Simulation summary

## a-SiO2 (4.1 OH/nm²), band of the Si-O stretch of OH bonded to Si (the higher in wavenumber of 2 such; one mode per cell) at the reacting site before the step O-H* + O-HfBr3* → (O)2HfBr2* + HBr (earlier: HfBr4 binds at O-H and loses Br as HBr), 1.5 nm² cell
GGA-PBEsol results
remark: one small patch, and a learned potential made the glass
mean length of the stretching bonds: 1.598 Å

## Ir(111), with a quarter layer of O in fcc hollows (2×2), band of the C-C stretch of CH bonded to two C, Ir and Pt (mixed with the C-C stretch of CH bonded to two C and Pt; bend of CH bonded to two C, Ir and Pt; one mode per cell) at the reacting site after the step Pt(MeCp)Me3 → C9H15Pt* + H* (Pt(MeCp)Me3 dissociates at a C-H bond of the ring's methyl), 1.0 nm² cell
rev-vdW-DF2 results
remark: the product may have lower forms
mean length of the stretching bonds: 1.489 Å

## bare Mo(110), band of the C-H stretch of CH3 bonded to Mo and Si (the 3rd highest in wavenumber of 3 such; one mode per cell) at the reacting site after the step SiHMe3 → SiMe3* + H*, 1.1 nm² cell
r2SCAN+rVV10 results
remark: the product may have lower forms
mean length of the stretching bonds: 1.129 Å
Cartesian force constant between the bond's two atoms (along the bond): 20.6 eV/Å²

## surface-hydroxylated α-Al2O3(0001) with bridge-bonded OH at an areal density of 15.3 nm⁻², band of the Mo-O stretch of O bonded to Al and Mo (one mode per cell) at the reacting site after the step O-MoCl4* + H2O → O-MoCl3(OH)* + HCl (earlier: MoCl5 binds at O-H and loses Cl as HCl), 1.4 nm² cell
GGA-PBEsol results
remark: the product may have lower forms
mean length of the stretching bonds: 1.734 Å

## β-Si3N4(0001) covered with NH2 (6.0 nm⁻²) and NH (6.0 nm⁻²), band of the antisymmetric Si-Cl stretch of Cl bonded to Si (one mode per cell) at the reacting site after the step N-H* + SiHCl3 → N-SiHCl2* + HCl, 1.5 nm² cell
GGA-PBEsol results
remark: the product may have lower forms
mean length of the stretching bonds: 2.064 Å

## Ru(0001) (clean), band of the C-O stretch of CO bonded to Ni (one mode per cell) at the reacting site after the step Ni(CO)4 → Ni(CO)3* + CO*, 1.0 nm² cell
r2SCAN+rVV10 results
remark: the product may have lower forms
mean length of the stretching bonds: 1.142 Å
Cartesian force constant between the bond's two atoms (along the bond): 106.1 eV/Å²

## otherwise H-covered Si(110), band of the symmetric B-H stretch of BH2 bonded to two Ge (one mode per cell) at the reacting site after the step B2H6(g) → BH3* + BH3(g) (at two bonded surface atoms (bare Ge and bare Ge)), 1.3 nm² cell
GGA-PBEsol results
remark: the product may have lower forms
mean length of the stretching bonds: 1.206 Å

## a-InGaZnO4 (6.9 OH/nm²), band of the Hf-O stretch of OH bonded to Hf and In (mixed with the bend of OH bonded to Ga and In; one mode per cell) at the reacting site before the step O-H* + O-HfCl3* → (O)2HfCl2* + HCl (earlier: HfCl4 binds at O-H and loses Cl as HCl), 1.2 nm² cell
rev-vdW-DF2 results
remark: one small patch, and a learned potential made the glass
mean length of the stretching bonds: 2.064 Å

## W(110) (clean), band of the W-F stretch of F bonded to Mo and W (mixed with the antisymmetric Mo-F stretch of F bonded to Mo and W; 3 modes per cell) at the reacting site after the step MoF6 → MoF5* + F*, 1.1 nm² cell
GGA-PBEsol results
remark: the product may have lower forms
mean length of the stretching bonds: 2.119 Å

## (2×1)-reconstructed Ge(100) surface with each dimer capped by one SH and one H and all SH on the same side of the row, band of the S-H stretch of weakly hydrogen-bonded SH bonded to Ge (one mode per cell) at the reacting site before the step S-H* + SiMe3(NMe2) → S-SiMe3* + HNMe2, 1.3 nm² cell
r2SCAN+rVV10 results
mean length of the stretching bonds: 1.348 Å
Cartesian force constant between the bond's two atoms (along the bond): 24.2 eV/Å²
hydrogen-bond length from H to S: 2.85 Å

## HfO2(-111) (monoclinic, clean surface), band of the antisymmetric N-C stretch of CH3 bonded to N (mixed with the rock of CH3 bonded to N; the lower in wavenumber of 2 such; one mode per cell) at the reacting site after the step SiMe2(NMe2)2 → SiMe2(NMe2)* + NMe2*, 1.3 nm² cell
rev-vdW-DF2 results
remark: the product may have lower forms
mean length of the stretching bonds: 1.483 Å